crystal	symmetry	case	method	remark	result
rhodium (Rh)	Fm-3m, cubic	suspended (100)-oriented film, 0.38 nm in thickness,, 2-atomic-layer-thick film	r²SCAN	not checked against measurements; magnetic here, unlike the bulk, perhaps spuriously	excess energy with respect to bulk at 0 K 1.166 eV atom⁻¹; energy relative to bulk, normalised to the nominal surface area (T = 0 K) 2.58 J m⁻²
cobalt (Co)	P63/mmc, hexagonal	suspended (0001)-oriented film, 2.97 nm in thickness,, 15-atomic-layer-thick film	PBEsol	not checked against measurements	excess energy with respect to bulk at 0 K 0.110 eV atom⁻¹; energy relative to bulk, normalised to the nominal surface area (T = 0 K) 2.53 J m⁻²
cobalt aluminide (CoAl)	Pm-3m, cubic	free-standing wire, 0.93 nm across and running along [110],, Al12Co12 per period, 24 atoms in total	PBEsol	not checked against measurements	excess energy with respect to bulk at 0 K 0.885 eV atom⁻¹; energy relative to bulk, normalised to the nominal surface area (T = 0 K) 2.92 J m⁻²
molybdenum (Mo)	Im-3m, cubic	free-standing wire, 2.11 nm across and running along [111],, 61-atom repeat unit	RPBE on rescaled r2SCAN geometries	not checked against measurements	excess energy with respect to bulk at 0 K 0.520 eV atom⁻¹; energy relative to bulk, normalised to the nominal surface area (T = 0 K) 2.77 J m⁻²
ruthenium aluminide (RuAl)	Pm-3m, cubic	free-standing wire, 0.82 nm across and running along [100],, Al6Ru6 per period, 12 atoms in total	PBEsol on rescaled r2SCAN geometries	not checked against measurements	excess energy with respect to bulk at 0 K 1.142 eV atom⁻¹; energy relative to bulk, normalised to the nominal surface area (T = 0 K) 2.86 J m⁻²
Os	P63/mmc	free-standing 1.78 nm thick (11-20) film, 13 atomic layers	RPBE on rescaled r2SCAN geometries	not checked against measurements; the relaxation wasn't fully converged	excess energy with respect to bulk at 0 K 0.385 eV atom⁻¹; energy relative to bulk, normalised to the nominal surface area (T = 0 K) 3.85 J m⁻²
rhodium aluminide (RhAl)	Pm-3m, cubic	suspended (100)-oriented film, 3.13 nm in thickness,, 21 atomic layers, symmetric Al termination	PBEsol on rescaled r2SCAN geometries	not checked against measurements	energy per atom relative to the bulk crystal at 0 K (excess atoms referenced to Al metal) 0.093 eV atom⁻¹; surface energy per nominal area at 0 K (excess atoms referenced to Al metal) 1.77 J m⁻²
cobalt disilicide (CoSi2)	Fm-3m, cubic	suspended (111)-oriented film, 1.74 nm in thickness,, atomic layers: 17, termination: Si on both faces, as-cut spacing to next Si layer: 1.53 Å	RPBE on rescaled r2SCAN geometries	not checked against measurements	energy per atom relative to the bulk crystal at 0 K (excess atoms referenced to diamond-structure Si) 0.153 eV atom⁻¹; surface energy per nominal area at 0 K (excess atoms referenced to diamond-cubic Si) 1.66 J m⁻²